Simulation summary

## Na2O (sodium oxide) in Fm-3m
PBEsol results
remark: doubtful
lowest optical phonon at the zone centre (negative if imaginary): 239.2 cm⁻¹
mean lattice thermal conductivity at 300 K: 8.449 W/(m K)
mean lattice thermal conductivity at 300 K with a single isotope of each element: 8.450 W/(m K)

## rock-salt SrS, (111) biaxial strain, ε = +1.5%
PBEsol results
lowest optical phonon at the zone centre (negative if imaginary): 175.4 cm⁻¹
mean electronic relative permittivity: 4.812
mean lattice thermal conductivity at 300 K: 10.87 W/(m K)
lattice thermal conductivity across the c axis at 300 K: 10.73 W/(m K)
lattice thermal conductivity along the c axis at 300 K: 11.13 W/(m K)
mean lattice thermal conductivity at 300 K with a single isotope of each element: 10.95 W/(m K)
measured: unstrained SrS (rock-salt, Fm-3m): electronic permittivity 4.36